We ran GGA-PBEsol on a (010) surface slab of PdRuO4 (~10 Å thick ({110} of the parent tetragonal lattice)) and found that its work function is 6.4 eV. When a (10-10) film of Zr3CoNi2Al3 (about 12 Å thick (on the ordered crystal's own axes)) is calculated with GGA-PBEsol, the work function is 3.8 eV. We ran DFT-LDA on a (110)-oriented surface of ZnRh2Ge (P4/mmm) (4.2-Å-thick slab) and found that its work function is 5.1 eV. When a neutral Se vacancy in a sheet of Ni5SiSe2 (32-atom cell) is calculated with SCAN+rVV10 (remark: doubtful), the work function is 5.0 eV. We ran optB88-vdW on a (010)-oriented surface of PtRu6Ta5 (Immm) (10.2-Å-thick slab) and found that its work function is 4.4 eV. When the point defect Cl(O) in a sheet of ZnSr2O2I2 (1 out of 8) is calculated with HSE06 hybrid DFT (remark: doubtful: the k-mesh, or the interpolation on it, may be too coarse), the work function is 2.6 eV. When a (001)-oriented surface of PtLaGe2 (Cmcm) (8.8-Å-thick slab) is calculated with SG4, the work function is 3.8 eV. We ran HSE06 hybrid DFT on a (10-10) film of Y3PSe2 (about 14 Å thick ({211} on the underlying cubic axes)) and found that its work function is 3.4 eV. When a (100)-oriented surface of Zn4Sr2Ba (Immm) (8.8-Å-thick slab) is calculated with r2SCAN+SOC, the work function is 2.8 eV. We ran GGA-PBEsol on the (010) surface of PtNi4CuAl4 (Amm2) (3.8 Å film) and found that its work function is 4.7 eV. When a (010)-oriented surface of AlCoLa (P21/c) (8.8-Å-thick slab) is calculated with HSE06 hybrid DFT, the work function is 3.2 eV. When a (110)-oriented surface of vanadium monoboride (I41/amd) (6.3-Å-thick slab) is calculated with MS-PBEl, the work function is 4.5 eV. When a (010)-oriented surface of AgAu4Pt (Cmc21) (14.8-Å-thick slab) is calculated with r2SCAN meta-GGA, the work function is 5.0 eV. We ran GGA-PBEsol on a (010)-oriented surface of Sc3P2 (Pnma) (7.5-Å-thick slab) and found that its work function is 3.5 eV. We ran r2SCAN meta-GGA on the (0001) surface of CaIrO3 (R-3) (4.8 Å film) (remark: doubtful) and found that its work function is 1.7 eV. We ran GGA-PBEsol on a (110)-oriented surface of Ni2Gd2Mg3 (Cmmm) (7.6-Å-thick slab) and found that its work function is 3.3 eV. We ran HSE06 hybrid DFT on a (001) surface slab of Pd4W (t ≈ 8 Å, outermost Pd atoms replaced with Pt) and found that its work function is 5.3 eV. When a (10-10)-oriented surface of In2MgP2 (P63/mmc) (6.8-Å-thick slab) is calculated with r2SCAN meta-GGA, the work function is 5.0 eV. We ran HISS on the (110) surface of Pd5Ni (P4/mmm) (3.8 Å film) and found that its work function is 4.8 eV. We ran DFT-LDA on a (010)-oriented surface of SnPb3Se4 (C2/m) (6.4-Å-thick slab) and found that its work function is 4.2 eV. When a (101)-oriented surface of ZnNb2Hf2 (I4/mmm) (9.8-Å-thick slab) is calculated with GGA-PBEsol, the work function is 3.6 eV. When a (100) film of BaMnFeP2 (about 8 Å thick, with Co for the outermost Mn) is calculated with GGA-PBEsol, the work function is 3.8 eV. When a (100)-oriented surface of Cu2MoTi5 (I4/mmm) (6.7-Å-thick slab) is calculated with HSE06 hybrid DFT, the work function is 4.2 eV. When a (100) surface slab of GaInYN3 (thickness t ≈ 11 Å (ordered-cell indices), As substitution at the outermost N sites) is calculated with r2SCAN meta-GGA, the work function is 5.4 eV.